Computed values

Calculations on the reaction Hf* + 4 F* + 2 HBr(g) → Hf vacancy + HfF2Br2(g) + 2 HF(g) at a top Hf atom (originally bonded to 5 F and 1 O) on a-HfO₂ with 6.7 F/nm² (cell area 1.19 nm²) with r²SCAN+rVV10 (remark: this method missed its lab check on which materials etch; one patch of a glass that a learned potential made; the surface is metastable, as it has a lower form) yield a ΔE_rxn per atom removed (overall reaction) of 4.68 eV.
Calculations on the reaction AlH(CH3)2* + RhCl3* → AlH(CH3)2Cl* + RhCl2* on Al/Rh-terminated RhAl(110) with r²SCAN+rVV10//rev-vdW-DF2 (remark: the same calculation in rev-vdW-DF2 missed its lab check; a bond is so stretched that an adsorbate may be little more than its pieces; the saddle is only one stage's, and another may be higher; DFT didn't follow the whole path) yield an E_act vs. separately adsorbed reactants of 0.23 eV.
With ωB97M-V/C-PCM//B3LYP-D4, we obtain for the silicon nitride wet-etch step in which water, aided by H₃PO₄, cleaves the Si-N bond of the model cluster Si(NH₂)₂F-N(SiH₃)₂ in aqueous solution (extra explicit waters: 3, etchant: 1 M, mechanism: associative) (remark: this method missed its lab check) a G_rel of the reactant complex (RC) at 25 °C, with the infinitely separated reactants set to zero of 35.7 kJ/mol, a Gibbs free energy of the first transition state (Si-O bond formation) relative to the separated reactants at 25 °C of 33.3 kJ/mol, a G(first intermediate, adduct) − G(separated reactants) at 25 °C of 14.9 kJ/mol, a ΔG of the second intermediate vs. separated reactants (adduct, 25 °C) of -8.5 kJ/mol, a ΔG(TS3, H transfer) vs. separated reactants at 25 °C of -1.7 kJ/mol and a ΔG(separated reactants → adduct IM3) at 25 °C of -34.3 kJ/mol.
With r2SCAN, we obtain for a Ga atom (bonded to 4 O; 2.54 Å from the defect) at interstitial H (charge -1; as a hydroxyl; nearest metals Zn at 2.5 Å, Ga at 2.5 Å, In at 2.6 Å, In at 2.7 Å and Zn at 3.0 Å) in underdense amorphous InGaZnO₄ of density 5.24 g/cm³ (remark: not checked against measurements; a learned potential made the glass; metals trap two of the electrons, and in HSE06 such forms are almost never as stable as charge +1; includes a lasting rearrangement of the glass; without the cell's charged background, about 0.2 eV higher per unit of positive charge; with the core hole its sign may differ) a Ga 1s XPS binding energy shift (initial-state approximation) referenced to the mean of all Ga sites in the defect-free film of 0.03 eV and an initial-state Ga 1s core-level binding energy shift relative to the same atom in the defect-free structure of 0.10 eV.
Calculations on vacancies created by randomly removing Si atoms in titanium disilicide (TiSi₂) (space group Fddd, No. 70) (c = 6.2/100 per lattice site, or 9% relative to Si sites only) with PBEsol yield a DOS at E_F of 0.52 states/(eV atom).
Calculations on an In atom (bonded to 5 O; 3.12 Å from the defect) at interstitial H (charge +1; as a hydroxyl; nearest metals In at 2.5 Å, In at 2.8 Å, In at 2.9 Å, In at 3.1 Å and In at 3.1 Å) in amorphous In-Ga-Zn oxide (In:Ga:Zn = 3:1:1) with r2SCAN (remark: not checked against measurements; a learned potential made the glass; without the cell's charged background, about 0.2 eV higher per unit of positive charge; with the core hole its sign may differ) yield an In 1s XPS binding energy shift (initial-state approximation) referenced to the mean of all In sites in the defect-free film of 0.03 eV and an initial-state In 1s core-level binding energy shift relative to the same atom in the defect-free structure of -0.15 eV.
Calculations on ZrRuAs (space group P-62m) (r2SCAN structure) with r2SCAN yield a (ρ₀λ)_a, constant mean free path of 34.0 ×10⁻¹⁶ Ω m², a c-axis ρ₀λ figure of merit in the constant-mean-free-path approximation of 7.78 ×10⁻¹⁶ Ω m² and a resistivity-mean free path product ρλ in the constant-λ approximation (from the orientationally averaged conductivity) of 16.0 ×10⁻¹⁶ Ω m².
With HSE06 on r²SCAN geometries, we obtain for SiGe (F-43m) with Ga on 3.12% of the Si sites (7.3×10²⁰ cm⁻³) (ordered alloy, periodic array of neutral dopants, at the undoped r2SCAN lattice, no spin-orbit coupling) (remark: not checked against measurements) a Fermi velocity relative to that of the undoped band, corrected for supercell zone folding of 1.01, a Fermi-surface spectral weight of the unfolded band of 92 %, a proportion of the band's wavefunction weight on Ga sites at E = E_F of 4.3 % and a projection of the pristine host band onto the atom the dopant replaces, at the Fermi surface of 1.3 %.
Calculations on a Si atom (bonded to 4 C at 1.88 to 1.91 Å; 4.7 Å from the defect's centre; 6.4 Å into the 4H-SiC from the interface at the C face (000-1) of 4H-SiC) at interstitial H (charge +1; 4.5 Å into the 4H-SiC from the interface at the Si face (0001) of 4H-SiC) in a stack of 4H-SiC substrate with its polar faces covered by nitrided SiO₂ with r²SCAN ΔSCF on HSE06 geometries (remark: atoms' shifts narrowly missed their lab check; one small model of the interface; the frozen core made Si's shifts 12% too large in test molecules) yield a Si 2p BE shift (reference: mean peak position inside defect-free 4H-SiC) of 0.33 eV.
Calculations on the gas-phase reaction ReCl3 → ReCl2 + Cl with PBE0-D3(BJ) (remark: a ground state's spin is unsure) yield a DH_298 (bond dissociation enthalpy) of 318.1 kJ/mol and a reaction entropy ΔS_r (298 K, 1 bar) of 107 J/(mol K).
With HSE06, we obtain for normal O site near the interface of an amorphous Al₂O₃ film on amorphous InGa₃Zn₂O₈ (3.0 Å into the amorphous Al2O3 from interface 1, total charge +1, reaction: O-H → H on another O, sought towards the channel's middle) (remark: one path at one site in one model; not checked against measurements) an E_a,fwd of 0.66 eV, a reverse activation energy of 0.33 eV and an energy of the final state relative to the initial state of 0.33 eV.
Calculations on the gas-phase dissociative electron attachment e⁻ + MnBr3 → MnBr2⁻ + Br with B2GP-PLYP-D3(BJ)//ωB97X-D3(BJ) (remark: not checked against measurements; spin-contaminated) yield a 0 K thermochemical threshold energy of -0.40 eV.
Calculations on gaseous SiBr2I2 (name: dibromodiiodosilane) with r²SCAN-D4//ωB97X-D3(BJ) (remark: not checked against measurements) yield an IP_ad (cation rearranges during geometry optimization) of 9.14 eV, a vertical EA of 0.68 eV, an adiabatic electron affinity of 1.81 eV and an E(neutral) − E(anion) at the anion's equilibrium geometry of 2.80 eV.
Calculations on wz-GaN with a cation-site La concentration of 8.33% ((0001) epitaxial film, +3% biaxial strain, alloy modeled by one Ga₄₄La₄N₄₈ SQS) with r²SCAN+rVV10 (remark: not checked against measurements) yield a basal-plane static dielectric constant at fixed strain of 12.29 and a static dielectric constant along c at fixed strain of 12.81.
With PBEsol, we obtain for Y-doped polar orthorhombic ZrO₂ (Pca2₁) with Y on 6.25% of cation sites and charge-compensating vacancies on 1.56% of O sites (coherent with the (111) plane of the polar phase at +2% biaxial strain, in its own most stable orientation, one SQS supercell (Zr₃₀Y₂O₆₃)) (remark: not checked against measurements) an energy above the polar Pca2_1 film of 0.0 meV per formula unit.
Calculations on the gas-phase reaction TaO(NEt2)3 → TaO(NEt2)2 + NEt2 with r²SCAN-D4//PBE0-D3(BJ) (remark: not checked against measurements) yield a DH_298 (bond dissociation enthalpy) of 355.6 kJ/mol.